Simulation summary

According to PBEsol, a neutral Si vacancy (V_Si) (site 3 of 7) in Sn5Si7 (space group Pmm2) (24-atom cell, Sn-rich growth conditions) has a formation energy E_f of 2.3 eV.
At the r²SCAN level, Nb substituting for Si (site 1 of 2) in 4H-SiC (space group P63mc) (1 in 16) shows a cell length a of 3.107 Å, a c of 10.16 Å, a mean dopant–neighbour distance over the 4 closest atoms of 2.050 Å and a volume change per atom of 2.734 %.
At the PBEsol level, Cu2Fe4Sc5Zr (space group I4/mmm) shows a cell volume per atom of 15 Å3/atom.
According to LDA, a neutral Sc vacancy (V_Sc) (next to 1 As, 2 Bi and 3 Se) in BiSc4AsSe2 (space group P2/m) (32 atoms/cell) has an electronic density of states near the Fermi level (within about 0.4 eV) of 0.403 states/eV per atom.
According to LAK, Sb2H8IBr (space group P4mm) has a hole conductivity effective mass (directional harmonic mean) of 0.685 m₀.
According to PBEsol, a (11-20) slab of VTi2C (space group P63/mmc) (7.3 Å thick film) has a surface energy σ of 2.3 J/m².
At the r²SCAN level, a neutral Ge-on-Al antisite defect (Ge_Al) (11-fold site) in Al6PdGe2 (space group P31m) (27 atoms/cell) shows an electronic density of states near the Fermi level (within about 0.4 eV) of 0.290 states/eV per atom.
According to r²SCAN, Ga substituting for Al in Zr3AlC2 MAX phase (space group P63/mmc) (1 in 6) has a cell length a of 3.336 Å, a c of 19.87 Å, a mean dopant–neighbour distance over the 12 closest atoms of 3.187 Å and a volume change per atom of -0.261 %.